Calculated properties

| compound | symmetry | system | functional | remark | result |
|---|---|---|---|---|---|
| SnPTe3 | Pm | Pm order with 67% unlike pairs | PBEsol | doubtful | energy per atom referenced to the P21/m atomic arrangement 20.13 meV/atom |
| trigonal CuAg2In2 | P-3m1 | - | MACE-MPA-0 (machine-learned potential) | - | Hill-averaged shear modulus GH 12.26 GPa; E_Hill 34.51 GPa; stiffness matrix element C11 83.73 GPa; stiffness matrix element C12 57.09 GPa; stiffness matrix element C13 42.17 GPa; stiffness matrix element C33 112.2 GPa |
| trigonal ordered Hf0.75Ti0.25P | P3m1 | - | BEEF-vdW | doubtful: it includes the strain energy of another functional's geometry | ΔHf -1.24 eV per atom |
| tetragonal MnRh2In | P4/mmm | biaxially strained by -2% in the (001) plane | PBEsol | - | cell volume per atom 14.6 A^3/atom |
| Au2MnSiS3Te | Cm | - | PBEsol | - | electronic density of states near the Fermi level (within about 0.2 eV) 0.059 states/eV per atom; spin polarization near the Fermi level 3.16 %; maximum local spin moment 3.997 μ_B |
| trigonal Sn3SeTe5 | P3m1 | - | LDA | - | electronic density of states near the Fermi level (within about 0.2 eV) 0.600 states/eV per atom |
| tetragonal CrPt6P | P4/mmm | - | MACE-MPA-0 (machine-learned potential) | without LO-TO splitting | highest optical phonon frequency at Γ 208 cm^-1 |
| orthorhombic Sc4BiSe3 | Pmmm | [010] axis strained uniaxially by +1.2% | PET-OMat-S (machine-learned potential) | - | cell volume per atom 22.6 A^3/atom |